DFT results

Compound  Space group  Case  Method  Remark  Result
Hf0.5Zr0.5O2:(Gd,Ta) in the polar Pca2₁ phase, on 3.12% and 3.12% of cation sites respectively  -  fully relaxed, one Hf15Zr15GdTaO64 special quasirandom structure (SQS), single-domain, x_1 along the long axis and x_3 along P, with P referenced to fluorite  DFT (r2SCAN)  not checked against measurements  e33 -1.45 C m⁻²; e31 -2.06 C m⁻²; e32 -1.70 C m⁻²; e15 -0.32 C m⁻²; e24 0.69 C m⁻²
baddeleyite-type HfO2  -  Ag-for-Hf substitution (Ag_Hf), ground-state structure at each charge state q  DD-r2SCAN  the supercell may bias an open shell's anisotropy; not checked against measurements  lowest eigenvalue of the elastic dipole tensor in charge state -2, with the Fermi level at the VBM (positive for lattice expansion) 4.7 eV; intermediate principal value of the elastic dipole tensor (positive = expansive) for charge state -2, Fermi level at the VBM 10.3 eV; largest eigenvalue of the defect force-dipole tensor at charge -2, with the Fermi level at the valence band edge (positive when the defect expands the lattice) 16.7 eV
Si–O bond-breaking reaction of SiH(SiH3)2-OH (a cluster representing silicon) with H3PO4 in water  -  3 additional explicit water molecules, 1 M etchant, direct pathway without adduct formation  PBE0-D3(BJ)/SMD//B3LYP-D4  this method missed its lab check  Δ‡G at 25 °C (greatest increase from the reactants or any preceding local minimum) 56.5 kJ mol⁻¹; log10 of the Eyring rate constant per bond (s⁻¹) at 25 °C and 1 M etchant 2.9
slab model of the monoclinic Hf0.5Zr0.5O2 (010) surface (P21/c, free-standing, 8 cation layers)  -  Hf/Zr/Hf/Zr plane sequence, bare faces  one-shot HSE06 on r2SCAN+rVV10 orbitals and geometries  not checked against measurements  γ_surf (mean of both faces) 1.38 J/m²; relative energy ΔE referenced to monoclinic P21/c bulk 285.7 meV per cation
bare Ru(0001)  -  reaction [C5H5N]* + Ru(tmm)(CO)3 → [C5H5N]Ru(tmm)(CO)2* + CO (Ru(tmm)(CO)3 = tricarbonyl(trimethylenemethane)ruthenium) at a full inhibitor layer of pyridine (bound by pyridine → pyridine*; 2.5 per nm²), 1.57 nm² cell  optB88-vdW//r2SCAN+rVV10  not checked against measurements  reaction energy from the separated reactants to the adsorbed products 0.35 eV; overall reaction energy, separated reactants to separated products 0.54 eV
isolated Ru adatom on Rh(111) under 1.5% biaxial tensile strain  -  -  DFT (PBEsol)  the same calculation in r2SCAN+rVV10 missed its lab check on metal adatoms; functionals disagree on its spin  adsorption energy referenced to the isolated gas-phase atom (negative if bound) -5.542 eV
H-transfer step from adsorbed CHNH to the Mo(110) surface, CHNH* → CNH* + H*  -  -  rev-vdW-DF2  this method missed its lab check  barrier height from the adsorbed reactant to the transition state 1.13 eV
NbIr  P4/mmm  r2SCAN structure  LAK + Boltzmann transport with a constant relaxation time  the same calculation in r2SCAN missed its lab check on Hall coefficients for a constant mean free path; the lattice has imaginary phonons at 295 K in one or more functionals  low-field Hall coefficient R0 for H ∥ a at T = 295 K 1.50 ×10⁻¹⁰ m³/C; low-field ordinary Hall coeff. (295 K, B ∥ c, n-type negative) 0.958 ×10⁻¹⁰ m³/C; 295 K ordinary Hall coeff. (low field, avg. over directions, − for electrons, + for holes) 1.32 ×10⁻¹⁰ m³/C
bare W(110) slab  -  reaction [C5HF6O2]* + Mo(CO)6 → [C5HF6O2]Mo(CO)5* + CO at a full inhibitor layer of hexafluoroacetylacetone (enol) (bound by Hhfac → C5HO2F6* + ½ H2; 2.0 per nm²), 1.48 nm² of surface per supercell  rev-vdW-DF2//r2SCAN+rVV10  not checked against measurements  reaction energy from the separated reactants to the adsorbed products -0.12 eV
(111)-oriented Cu2O with a clean surface  -  ligand transfer O* + NbF5 → O-NbF4* + F*, which hands F to a top Cu atom (originally bonded to 1 O), periodic surface cell, 1.24 nm² in area  r2SCAN+rVV10  -  zero-point vibrational energy correction to the TS energy, with separated reactants as the zero of energy -0.01 eV; ZPVE correction to ΔE_rxn (product relative to separated reactants) -0.02 eV
third transition state for H3PO4-assisted hydrolysis of the Si–N bond in the silicon nitride cluster model Si(NH2)F2-NH2 in aqueous solution  -  3 further explicit waters, etchant at 1 mol/L, associative path; at this point: Si-O forms  ωB97M-V/SMD//B3LYP-D4  -  WBI of the Si–N bond to the leaving group 0.53; IAO net charge q(Si) of the central atom 1.95 e; IAO partial charge of the leaving nitrogen atom -0.78 e; bond order (Wiberg) of the nascent Si–O bond 0.09
O3 on CH3-passivated amorphous SiO2 with 4.1 Si-bound CH3 groups per square nanometre  -  coverage 0.69 per nm², reacted: split into CH3O (with CH3 from the surface, unbound) and O2 (on C and Si), 1 O-O bond opened  r2SCAN+rVV10  not checked against measurements; one small patch, and a learned potential made the glass; other products may be lower  ΔE_ads, reactive, from the gas phase (exothermic < 0) -5.34 eV
gas-phase dissociative electron attachment e⁻ + GeMe2Et → GeMe2⁻ + C2H5  -  -  PBE0-D3(BJ)//ωB97X-D3(BJ)  not checked against measurements  thermochemical threshold Eth(0 K) 1.36 eV
RuAl  Pm-3m  free-standing 0.95 nm diameter [100] nanowire, 16 atoms per repeat, as Al8Ru8  PBEsol on rescaled r2SCAN geometries  not checked against measurements  per-atom excess energy E_exc vs. bulk (0 K) 0.998 eV per atom; (E − E_bulk)/A at 0 K (A the nominal surface area) 2.88 J/m²
Ta at the Mo(110)/TaN(0001) coincidence interface with N-terminated WC-type TaN  -  one solute per 1.05 nm² of interface, lattice-matched at 15:14 surface cells with a 0.4° twist, mismatch strain of 1.4% and -0.7% taken up by TaN  DFT (PBEsol)  not checked against measurements; an idealized interface, with no sites tried inside the TaN  min E_seg vs. substitutional solute in bulk Mo (E_seg < 0: segregation favored) -0.51 eV
clean (110)-oriented NiAl surface  -  O atom (bonded to H and O) of intact adsorbed H2O2, coverage 1.08 × 10¹⁴ cm⁻²  r2SCAN on r2SCAN+rVV10 geometries  at best metastable, as a reacted form is lower  O Bader charge (ground state) -0.58 e; net Bader charge of the core-ionized oxygen atom, core-hole charge included -0.54 e; core-hole-induced increase in the adsorbate's Bader electron count (overestimates CT) 0.96
intermediate complex in the ligand exchange MoOCl4 + Al(C2H5)3 → MoO(C2H5)Cl3 + Al(C2H5)2Cl in the gas phase  -  multiplicity 1, old and new bonds coexisting, off-pathway  PW6B95-D3(BJ)//ωB97X-D3(BJ)  not checked against measurements  enthalpy relative to the separated reactants at 298 K -58.8 kJ mol⁻¹
the reaction C2H6* → C2H5* + H* on Ni(111)  -  -  rev-vdW-DF2  this method missed its lab check  barrier height from the adsorbed reactant to the transition state 0.72 eV; energy of the activated complex relative to the reactant in the gas phase 0.48 eV
4H-SiC (P63mc) doped with indium to 3.0×10²¹ cm⁻³ (6.25% of the carbon sites)  -  ordered array of neutral impurities on hexagonal (h) sites, 4 nearest-neighbor Si, pure host's r2SCAN lattice, local symmetry 3m, spin-orbit coupling neglected  LAK on r2SCAN geometries  not checked against measurements; another form is close in energy, and other methods may prefer it  change in energy with doping of the lowest level split from the top of the valence band, for majority spin -0.298 eV; majority-spin spectral weight of the lowest VBM sublevel 71 %; change in energy with doping of the next-to-lowest level split from the top of the valence band, for majority spin 3.826 eV; host VBM character of the second-lowest VBM-derived majority-spin level 9 %
m-HfO2 (P21/c) with Ce on 6.25% of cation sites, arranged so the dopants fill neighbouring cation planes in turn, the planes normal to the polar phase's b axis  -  fully relaxed Hf30Ce2O64 supercell  r2SCAN+rVV10  -  β angle 99.0 °; V per cation 34.71 Å^3
an O vacancy in amorphous InGaZnO4 (cooled at 270 K/ps)  -  168-atom sample no. 1  HSE06 + transition-state theory with r2SCAN prefactors  a learned potential made the glass; not checked against measurements; the highest saddle's energy is only estimated; corrected for the glass's own relaxation  Ea from an Arrhenius fit of the defect diffusivity over 100–400 °C, charge state +2 1.63 eV; log10 of the Arrhenius prefactor of the diffusivity in cm²/s for charge +2 between 100 and 400 °C -0.2
gaseous MoO(OMe)2  -  name: dimethoxooxomolybdenum  binary-encounter-Bethe (BEB) theory on Hartree-Fock orbitals with an ωB97M-V threshold  not checked against measurements; Hartree-Fock's electronic state may differ from DFT's; a ground state's spin is unsure  total ionization cross section at an incident electron energy of 8 eV 0.110 Å²; total ionization cross section at an incident electron energy of 10 eV 0.525 Å²; total ionization cross section at an incident electron energy of 12 eV 0.896 Å²; total ionization cross section at an incident electron energy of 15 eV 1.96 Å²; total ionization cross section at an incident electron energy of 20 eV 4.54 Å²; total ionization cross section at an incident electron energy of 30 eV 8.89 Å²
SiI4 adsorbed on bare Cu(111)  -  coverage 1.14 per nm², reacted: split into SiI (on Cu) and 3 × I (on Cu), 3 I-Si bonds opened  r2SCAN+rVV10  -  adsorbate Bader charge (all original atoms) -0.68 e; adsorbate-induced work function change -0.22 eV
the gas-phase dissociative ionization e⁻ + C3H6 → CH3CHCH + H⁺ + 2 e⁻  -  parent molecule: propene  CCSD(T)//ωB97X-D3(BJ)  -  thermochemical threshold Eth(0 K) 18.33 eV